We ran r2SCAN on Y2Ir2In3 [C2/m, monoclinic] and found that its absorption of a small sphere in water (400 to 700 nm) is 15 μm²/μm³ and its absorption of a small sphere in water (700 to 1350 nm) is 6.4 μm²/μm³.

We ran r2SCAN on AuSn3P2 [I4/mmm, tetragonal] and found that its absorption of a small sphere in water (400 to 700 nm) is 8.5 μm²/μm³ and its absorption of a small sphere in water (700 to 1350 nm) is 2.8 μm²/μm³.

We ran r2SCAN on Ca2Pd7Al12 [P-6, hexagonal] and found that its absorption of a small sphere in water (400 to 700 nm) is 18 μm²/μm³ and its absorption of a small sphere in water (700 to 1350 nm) is 4.6 μm²/μm³.

When YTe2 [Immm, orthorhombic] is calculated with r2SCAN+rVV10, the absorption of a small sphere in water (400 to 700 nm) is 13 μm²/μm³ and the absorption of a small sphere in water (700 to 1350 nm) is 4.5 μm²/μm³.

When Mg3Fe3O8 [R-3m] is calculated with r2SCAN+U, the absorption of a small sphere in water (400 to 700 nm) is 5.0 μm²/μm³ and the absorption of a small sphere in water (700 to 1350 nm) is 5.9 μm²/μm³.

We ran r2SCAN+rVV10 on La5BiS4 [C2/m] and found that its absorption of a small sphere in water (400 to 700 nm) is 20 μm²/μm³ and its absorption of a small sphere in water (700 to 1350 nm) is 22 μm²/μm³.

We ran r2SCAN on Fe6GaSi [P4/mmm, tetragonal] and found that its absorption of a small sphere in water (400 to 700 nm) is 15 μm²/μm³ and its absorption of a small sphere in water (700 to 1350 nm) is 3.6 μm²/μm³.

We ran r2SCAN on Ta3Ru2Rh [P4/mmm, tetragonal] and found that its absorption of a small sphere in water (400 to 700 nm) is 9.3 μm²/μm³ and its absorption of a small sphere in water (700 to 1350 nm) is 5.0 μm²/μm³.

When titanium diphosphide [Pnma, orthorhombic] is calculated with r2SCAN, the absorption of a small sphere in water (400 to 700 nm) is 7.1 μm²/μm³ and the absorption of a small sphere in water (700 to 1350 nm) is 3.3 μm²/μm³.

We ran r2SCAN on LaPd2Au [Pmma, orthorhombic] and found that its absorption of a small sphere in water (400 to 700 nm) is 17 μm²/μm³ and its absorption of a small sphere in water (700 to 1350 nm) is 5.6 μm²/μm³.

We ran r2SCAN on Mg8Ni [I4/mmm, tetragonal] and found that its absorption of a small sphere in water (400 to 700 nm) is 7.5 μm²/μm³ and its absorption of a small sphere in water (700 to 1350 nm) is 2.4 μm²/μm³.

When SrRh2InGe [P4/nmm, tetragonal] is calculated with r2SCAN, the absorption of a small sphere in water (400 to 700 nm) is 22 μm²/μm³ and the absorption of a small sphere in water (700 to 1350 nm) is 5.0 μm²/μm³.

We ran r2SCAN on YAgSn2 [P4/mmm, tetragonal] and found that its absorption of a small sphere in water (400 to 700 nm) is 15 μm²/μm³ and its absorption of a small sphere in water (700 to 1350 nm) is 4.2 μm²/μm³.

When NdAuSn [P63mc, hexagonal] is calculated with r2SCAN, the absorption of a small sphere in water (400 to 700 nm) is 13 μm²/μm³ and the absorption of a small sphere in water (700 to 1350 nm) is 2.3 μm²/μm³.

We ran r2SCAN on Mg2GaGe [P21/m, monoclinic] and found that its absorption of a small sphere in water (400 to 700 nm) is 6.3 μm²/μm³ and its absorption of a small sphere in water (700 to 1350 nm) is 6.3 μm²/μm³.

We ran r2SCAN on Th2CH2 [P-3m1, trigonal] and found that its absorption of a small sphere in water (400 to 700 nm) is 22 μm²/μm³ and its absorption of a small sphere in water (700 to 1350 nm) is 8.5 μm²/μm³.

We ran r2SCAN on Ca5Au2Ge [I4/mcm, tetragonal] and found that its absorption of a small sphere in water (400 to 700 nm) is 30 μm²/μm³ and its absorption of a small sphere in water (700 to 1350 nm) is 9.1 μm²/μm³.

We ran r2SCAN on Zr4BiSb [I4mm, tetragonal] and found that its absorption of a small sphere in water (400 to 700 nm) is 17 μm²/μm³ and its absorption of a small sphere in water (700 to 1350 nm) is 5.4 μm²/μm³.

When Hf3Zr2Bi2 [C2/m, monoclinic] is calculated with r2SCAN, the absorption of a small sphere in water (400 to 700 nm) is 12 μm²/μm³ and the absorption of a small sphere in water (700 to 1350 nm) is 5.0 μm²/μm³.

We ran r2SCAN on Ca3Pd2Ga7 [R-3m, rhombohedral] and found that its absorption of a small sphere in water (400 to 700 nm) is 22 μm²/μm³ and its absorption of a small sphere in water (700 to 1350 nm) is 3.7 μm²/μm³.

When ZrNi6In [P4/mmm, tetragonal] is calculated with r2SCAN, the absorption of a small sphere in water (400 to 700 nm) is 15 μm²/μm³ and the absorption of a small sphere in water (700 to 1350 nm) is 2.8 μm²/μm³.

We ran r2SCAN on In7Al [Fm-3m, cubic] and found that its absorption of a small sphere in water (400 to 700 nm) is 2.8 μm²/μm³ and its absorption of a small sphere in water (700 to 1350 nm) is 0.96 μm²/μm³.

We ran r2SCAN on Pt5SiBi [P4/mmm, tetragonal] and found that its absorption of a small sphere in water (400 to 700 nm) is 11 μm²/μm³ and its absorption of a small sphere in water (700 to 1350 nm) is 3.1 μm²/μm³.

We ran r2SCAN on RhCuZnGa [F-43m] and found that its absorption of a small sphere in water (400 to 700 nm) is 31 μm²/μm³ and its absorption of a small sphere in water (700 to 1350 nm) is 3.9 μm²/μm³.